DFT results

| formula | symmetry | method | remark | magnetic moment [μB per atom] |
|---|---|---|---|---|
| Ca2SiO4 (dicalcium silicate) | Fd-3m | HSE06 hybrid DFT | - | 0.00 |
| SrNiHf7O16 | P1 | r2SCAN meta-GGA | the magnetic order is undecided | 0.08 |
| Bi7NiSb24S48 | Cm | r2SCAN+rVV10 | the magnetic order is undecided | 0.00 |
| CuBeGaSe3 | Cc | HSE06 hybrid DFT | - | 0.00 |
| Mg30CoVO32 | P4/mmm | r2SCAN+U | - | 0.00 |
| Ti3GeO8 | P2/m | HSEsol | - | 0.00 |
| Ge38Sb7NI8 | R3 | HSEsol | - | 0.00 |
| In3AsSe3 | Cm | r2SCAN+rVV10 | - | 0.00 |
| Rh6CdSi3As | P-6m2 | r2SCAN meta-GGA | - | 0.00 |
| Pt2CuSn | I4/mmm | r2SCAN meta-GGA | - | 0.00 |
| PtGe15Te8Se8 | P1 | r2SCANh | - | 0.00 |
| TiSn2 | Fddd | r2SCAN+rVV10 | - | 0.00 |
| Sr24V15O60(PO4) | R3m | r2SCAN meta-GGA | - | 0.00 |
| LaNi4(AsO3)(AsO5)(AsO4) | P1 | r2SCAN+U+rVV10 | - | 0.00 |
| W4Co2C | Fd-3m | r2SCAN meta-GGA | - | 0.27 |
| ScCrC2 | Pnma | r2SCAN meta-GGA | the magnetic order is undecided | 0.07 |
| CdGe3Te4 | Pm | r2SCAN+rVV10 | - | 0.00 |
| Ni2Ge3O8 | C2/m | r2SCAN meta-GGA | - | 0.00 |
| Sc2Rh3Au3 | Pmmm | r2SCAN meta-GGA | - | 0.00 |
| YHf3N | Pmn21 | r2SCAN meta-GGA | - | 0.00 |
| K9Ta10O30 | P-1 | r2SCAN meta-GGA | - | 0.02 |
| wurtzite gallium phosphide | P63mc | DFT (PBEsol) | - | 0.00 |
| La2Ti2O7 | Cmc21 | HSE06 hybrid DFT | - | 0.00 |
| Sr3Nb2O7 | I4/mmm | r2SCAN meta-GGA | - | 0.00 |